[vdW-DF3-opt1] Ba2GaIrN [No. 123], substitutional bismuth on the iridium site, 1 in 6: average DOS within approximately ±0.4 eV of the Fermi level = 0.638 states/eV per atom
[DFT-PBEsol] SiGeO4(010) [Cmmm, No. 65], 9.2 Å thick film: ionisation energy = 7.56 eV
[DFT-r2SCAN] TiIrCoAl [P4mm, No. 99]: average DOS within approximately ±0.4 eV of the Fermi level = 0.726 states/eV per atom
[SevenNet-0 (machine-learned potential)] YScInN3 [P2/m, No. 10], neutral Y vacancy (V_{Y}), 24-atom supercell, referenced to the pure elements: formation energy E_f = 6.82 eV
[r2SCAN+D3(BJ)] La2PbI2 [R-3m]: formation energy from the elements = -1.54 eV/atom
[DFT (LDA)] Mg3ScNi4 [P4/mmm, No. 123], neutral Mg vacancy (V_{Mg}) (next to 5 Mg, 8 Ni and 1 Sc), calculated in a cell of 32 atoms (remark: doubtful: the average over energy may be far from the value at the Fermi level itself, and can even change the other way): average DOS within approximately ±0.4 eV of the Fermi level = 0.541 states/eV per atom
[PET-OMAD-S (machine-learned potential)] CuIn2AsS2 [I-4m2, No. 119], Se dopant on a S site (Se_{S}), 1-in-10 replacement: substitution energy E_sub = 0.16 eV
[MS-B86bl] Hf2GaN [R-3m, No. 166]: average DOS within approximately ±0.4 eV of the Fermi level = 0.336 states/eV per atom
[TM] RuWO5(110) [Amm2, No. 38], 5.4 Å thick film: ionisation energy = 6.39 eV
[DFT-HSE06] Zr4AuAs(101) [P4/mcc, No. 124], 6.3 Å thick film: calculated energy band gap = 0.00 eV
[DFT (LDA)] TiFeO4 [I-4m2], Co substituting for Fe, 1 in 5 (remark: doubtful: it includes the strain energy of another functional's geometry): substitution energy E_sub = 0.69 eV
[DFT (LDA)] Ag7In2Ga2Sn [Cmmm], Pt substituting for Ag (next to 8 Ag and 4 Sn), 1 in 14 (remark: doubtful: it includes the strain energy of another functional's geometry): substitution energy E_sub = -0.38 eV
[DFT-PBEsol] HfAuAl [P-62m]: elastic stiffness coefficient c33 = 215.6 GPa, elastic stiffness coefficient c44 = 94.87 GPa, Poisson's ratio νH in the Hill approximation = 0.300, aggregate compressional wave velocity VP = 4.447 km s⁻¹, transverse wave speed cT in a polycrystalline solid = 2.378 km s⁻¹, Debye temperature derived from elastic moduli = 302.2 K
[DFT-r2SCAN] FrMnBr3 [P6_3/mmc, No. 194], neutral Fr vacancy (V_{Fr}), 30-atom supercell, referenced to the pure elements (remark: not the ground state): formation energy E_f = 4.41 eV
[DFT-r2SCAN] Sr3Ag3Zn7Ga [P1], far pair (remark: doubtful: the reference from which the result counts may be unsound): pair interaction energy (negative = attractive) = 0.038 eV
[r2SCAN+D3(BJ)] Te4O4Se3S [Cm, No. 8]: formation energy from the elements = -0.52 eV/atom
[r2SCAN+rVV10] Zr3Pd2In(110) [P4/mmm, No. 123], 8.9 Å thick film: average DOS within approximately ±0.2 eV of the Fermi level = 0.997 states/eV per atom
[DFT-r2SCAN] MgZnSe2(010) [Pmc2_1, No. 26], 21.3 Å thick film: calculated energy band gap = 2.57 eV
[revPBE0] Sr3IrO6 [R-3, No. 148], S dopant on an O site (S_{O}) (site 1 of 2), 1-in-24 replacement (remark: not the ground state): calculated largest energy gap near the Fermi level = 2.604 eV, calculated energy gap between occupied and unoccupied states = 2.604 eV, cell spin magnetic moment = 12 μB, highest spin moment of any atom = 1.499 μB
[r2SCAN+rVV10] HfFe5 [F-43m, No. 216], neutral Hf-on-Fe antisite defect (Hf_{Fe}) (16-fold site), in the iron-rich limit, using a cell of 24 atoms (remark: doubtful: it includes the strain energy of another functional's geometry): formation energy E_f = 0.13 eV
[DFT-PBEsol] CdZnGeO4 [Cm, No. 8]: bulk modulus B0 = 152 GPa
[DFT-HSE06] Cd2P3I(010) [C2/c, No. 15], 13.9 Å thick film: ionisation energy = 4.86 eV
[DFT-HSE06] Ca2SbAt [R-3m, No. 166], neutral At vacancy (V_{At}), 28-atom supercell, referenced to the pure elements (remark: doubtful: it includes the strain energy of another functional's geometry): formation energy E_f = 3.85 eV
[DD-PBE0] Rb2MgCdF6 [Fm-3m, No. 225], Zn dopant on a Cd site (Zn_{Cd}), 1-in-4 replacement: calculated largest energy gap near the Fermi level = 10.60 eV, calculated energy gap between occupied and unoccupied states = 10.60 eV
[PET-OMAD-S (machine-learned potential)] Nb8Al [Fmmm, No. 69], neutral Al vacancy (V_{Al}), in the aluminum-rich limit, using a cell of 36 atoms: formation energy E_f = 2.99 eV
[DFT-HSE06] Y2Ir3Rh [R-3m, No. 166], neutral Ir vacancy (V_{Ir}), calculated in a cell of 24 atoms: average DOS within approximately ±0.4 eV of the Fermi level = 0.493 states/eV per atom
[DFT-PBEsol] Sn5As4P(100) [I4/mmm, No. 139], 6.0 Å thick film (remark: doubtful: the cell's symmetry or starting geometry may have kept it from a lower structure): average DOS within approximately ±0.2 eV of the Fermi level = 0.604 states/eV per atom
[DFT-HSE06] VPd2Cu(110) [P4/mmm, No. 123], 9.6 Å thick film: average DOS within approximately ±0.2 eV of the Fermi level = 0.595 states/eV per atom
[DFT (LDA)] In4SbSe3(100) [I4/mmm, No. 139], 14.7 Å thick film (remark: doubtful: it includes the strain energy of another functional's geometry): γ_surf = 0.44 J m⁻²
[PBEsol+DMFT] CuFeSb [R3m], Zn substituting for Cu (8-fold site), 1 in 8: maximum long-time d-shell magnetic moment in the paramagnetic phase = 2.426 μB, highest instantaneous on-site magnetic moment of the d electrons = 2.653 μB
[DFT-PBEsol] Ca2Zn3Al [P6_3/mmc, No. 194] (remark: without LO-TO splitting): maximum zone-center phonon frequency (no LO-TO splitting) = 261 cm⁻¹
[WC] TaAg [Pm-3m, No. 221]: alloy formation energy referenced to the Im-3m phases of tantalum and silver = 580.6 meV atom⁻¹